Q: What does r²SCAN+rVV10 give for a shorted thin-film capacitor of wurtzite-structured Zn$_{0.67}$Mg$_{0.33}$O(0001) with Zr-terminated ZrN(111) as top and bottom electrodes (8 cation planes, zigzag-chain alloy, strained NaCl-structure ZrN electrodes, single domain, cation planes numbered from the interface behind the polarization) (remark: not checked against measurements; an interface reacted)?
A: The mean cation Bader charge q$_{Bader}$ in cation plane 7 is 0.94 e and the mean cation Bader charge q$_{Bader}$ in cation plane 8 is 0.52 e.

Q: What does r²SCAN+rVV10 give for a shorted capacitor of polar (Pca21) Hf0.5Zr0.5O2 (001) between Ti-ended TiN(111) electrodes (8 cation planes thick, ordered alloy, rock-salt TiN strained to fit the film, abrupt single-domain model, polarization counted from cubic fluorite, with Ru in place of the metal of the electrode's first plane at its top interface, polarized away from the top interface, planes counted from the interface that the polarization points away from) (remark: not checked against measurements; the film became distorted at an interface)?
A: The mean cation Bader charge q$_{Bader}$ in cation plane 7 is 2.54 e and the mean cation Bader charge q$_{Bader}$ in cation plane 8 is 1.97 e.